DFT results

## Ir<sub>2</sub>V (I4<sub>1</sub>/amd, #141), (101) facet, 7.4 Å film
r²SCAN results
remark: doubtful: it includes the strain energy of another functional's geometry
surface energy: 3.30 J/m2

## CuAu<sub>2</sub> (P-62m, #189), (10-10) facet, 19.5 Å film
GGA-PBEsol results
surface energy: 1.24 J/m2

## Zr<sub>6</sub>C<sub>5</sub> (C2/m, #12), (110) facet, 9.5 Å film
HSE06 results
remark: doubtful: it includes the strain energy of another functional's geometry
surface energy: 2.58 J/m2

## Al<sub>2</sub>AgTi (P4mm, #99), (110) facet, 6.3 Å film
LDA results
remark: doubtful: it includes the strain energy of another functional's geometry
surface energy: 1.49 J/m2

## La3Cu (P4/mmm), (110) surface, 12.8 Å film
SevenNet-l3i5 (machine-learned potential) results
surface energy: 0.43 J/m2

## Cr<sub>2</sub>Ag<sub>2</sub>SiS<sub>6</sub> (C2/m, #12), (010) facet, 5.1 Å film
GGA-PBEsol results
remark: not the ground state
surface energy: 0.78 J/m2

## Al<sub>2</sub>VTi (I4/mmm, #139), (100) facet, 9.6 Å film
GGA-PBEsol results
surface energy: 1.94 J/m2

## In<sub>3</sub>P<sub>2</sub>As (Pmn2<sub>1</sub>, #31), (100) facet, 4.2 Å film
HSE06 results
surface energy: 0.50 J/m2

## IrFeLaSi<sub>2</sub> (I-4m2, #119), (100) facet, 8.1 Å film
GGA-PBEsol results
surface energy: 2.01 J/m2

## Ga<sub>5</sub>MoSc<sub>2</sub> (I4mm, #107), (100) facet, 15.3 Å film
SG4 results
remark: doubtful: it includes the strain energy of another functional's geometry
surface energy: 1.53 J/m2

## RbKNaSb (P-3m1), (10-10) surface, 4.9 Å film
r²SCAN results
surface energy: 0.27 J/m2

## PtV<sub>4</sub> (R-3m, #166), (10-11) facet, 3.5 Å film
PET-MAD-S 1.6 (machine-learned potential) results
surface energy: 2.69 J/m2

## CoRuMnV (F-43m, #216), (110) facet, 6.2 Å film
GGA-PBEsol results
remark: doubtful
surface energy: 2.64 J/m2

## LiO3 (Imm2), (010) surface, 9.9 Å film
HSE06 results
remark: doubtful: it includes the strain energy of another functional's geometry
surface energy: 0.42 J/m2

## Ti2NbSn (Ama2), (110) surface, 8.5 Å film
HSE06 results
remark: doubtful: it includes the strain energy of another functional's geometry
surface energy: 1.81 J/m2

## IrTa (Pmma, #51), (001) facet, 9.6 Å film
HSE12s results
remark: doubtful: it includes the strain energy of another functional's geometry
surface energy: 2.49 J/m2

## RuMoNb<sub>6</sub> (I4/mmm, #139), (100) facet, 9.1 Å film
HSE06 results
remark: doubtful: it includes the strain energy of another functional's geometry
surface energy: 2.66 J/m2

## ZnCN<sub>2</sub> (R-3m, #166), (10-10) facet, 9.3 Å film
GGA-PBEsol results
surface energy: 0.85 J/m2

## Mg<sub>3</sub>Ba (P6<sub>3</sub>/mmc, #194), (0001) facet, 8.1 Å film
LDA results
remark: doubtful: it includes the strain energy of another functional's geometry
surface energy: 0.55 J/m2

## AlCdAgTe<sub>3</sub> (Cm, #8), (010) facet, 11.1 Å film
r2SCAN+D4 results
surface energy: 0.35 J/m2

## Co<sub>2</sub>MoTi<sub>3</sub> (P4/mmm, #123), (101) facet, 8.6 Å film
r²SCAN results
surface energy: 2.69 J/m2

## AgBSe<sub>2</sub> (I-42d, #122), (110) facet, 10.0 Å film
HSE06 results
surface energy: 0.14 J/m2

## ordered Hf<sub>0.5</sub>Zr<sub>2.5</sub>C<sub>2</sub> (C2/m, #12), (100) facet, 20.8 Å film
MACE-MPA-0 (machine-learned potential) results
surface energy: 1.58 J/m2

## Mo<sub>2</sub>AsS<sub>2</sub> (P2<sub>1</sub>/m, #11), (010) facet, 9.5 Å film
HSE06 results
remark: doubtful: it includes the strain energy of another functional's geometry
surface energy: 1.23 J/m2

## AlGa<sub>3</sub>P<sub>3</sub>As (Pmm2, #25), (010) facet, 9.7 Å film
GGA-PBEsol results
surface energy: 0.86 J/m2

## ZnRh<sub>3</sub>Nb<sub>2</sub> (P4/mmm, #123), (110) facet, 8.1 Å film
GGA-PBEsol results
surface energy: 2.44 J/m2

## Rh7Al3 (C2/m), (110) surface, 7.8 Å film
r²SCAN results
surface energy: 2.27 J/m2

## Cd3Hg2STe4 (R3m), (11-20) surface, 4.5 Å film
PET-OMat-S (machine-learned potential) results
surface energy: 0.11 J/m2

## Pd<sub>3</sub>Sc<sub>2</sub>Mg (P4/mmm, #123), (101) facet, 9.3 Å film
BLYP results
remark: doubtful: it includes the strain energy of another functional's geometry
surface energy: 1.15 J/m2

## Al<sub>4</sub>Ru<sub>5</sub>Cr (P4/mmm, #123), (110) facet, 8.4 Å film
r2SCAN+rVV10 results
remark: doubtful: it includes the strain energy of another functional's geometry
surface energy: 2.78 J/m2

## CrInO<sub>2</sub> (R-3m, #166), (11-20) facet, 7.5 Å film
SevenNet-l3i5 (machine-learned potential) results
surface energy: 1.12 J/m2

## MnScGe (P4/nmm, #129), (001) facet, 20.2 Å film
optB86b-vdW results
remark: doubtful: it includes the strain energy of another functional's geometry
surface energy: 1.15 J/m2